Computed values

PET-OMAD-S (machine-learned potential) gives BaMoSbO6 (P312) (remark: without LO-TO splitting) a top zone-centre optical mode of 671 1/cm. PBEsol predicts that Ba₄Sr₂Ca₃ (C2/m) (remark: without LO-TO splitting) has a top zone-centre optical mode of 124 1/cm. PBEsol gives NbMo (P4/nmm) (remark: without LO-TO splitting) a top zone-centre optical mode of 262 1/cm. PBEsol gives Ti₂Au (I4/mmm) (remark: without LO-TO splitting) a top zone-centre optical mode of 308 1/cm. MACE-MPA-0 (machine-learned potential) gives Mg₇Sn (I4/mmm) (remark: without LO-TO splitting) a top zone-centre optical mode of 203 1/cm. PET-OMAD-S (machine-learned potential) predicts that Sc₃Rh₂In₃ (P-62m) (remark: without LO-TO splitting) has a top zone-centre optical mode of 235 1/cm. MACE-MPA-0 (machine-learned potential) predicts that Hf₂ZrRhAu₂Al₃ (Amm2) (remark: without LO-TO splitting) has a top zone-centre optical mode of 317 1/cm. PET-MAD-S 1.6 (machine-learned potential) gives AuCu₂Zn (I4/mmm) (remark: without LO-TO splitting) a top zone-centre optical mode of 200 1/cm. MACE-MPA-0 (machine-learned potential) predicts that V2W (P63/mmc) (remark: without LO-TO splitting) has a top zone-centre optical mode of 262 1/cm. PBEsol predicts that CoNi₄ (R-3m) (remark: without LO-TO splitting) has a top zone-centre optical mode of 302 1/cm. PET-OMAD-S (machine-learned potential) predicts that Cd2HgSe2Te (P3m1) (remark: without LO-TO splitting) has a top zone-centre optical mode of 178 1/cm. PBEsol gives Zr₄CuAs (P4/mcc) (remark: without LO-TO splitting) a top zone-centre optical mode of 252 1/cm. PET-MAD-S 1.6 (machine-learned potential) predicts that La₂Pt₂In (P4/mbm) (remark: without LO-TO splitting) has a top zone-centre optical mode of 153 1/cm. PET-MAD-S 1.6 (machine-learned potential) predicts that AgCu₂Al₂ (P4/mbm) (remark: without LO-TO splitting) has a top zone-centre optical mode of 345 1/cm. PBEsol gives BaIrGe (P213) (remark: without LO-TO splitting) a top zone-centre optical mode of 243 1/cm. PBEsol predicts that Cs2LiIrBr6 (P-3m1) (remark: without LO-TO splitting) has a top zone-centre optical mode of 274 1/cm.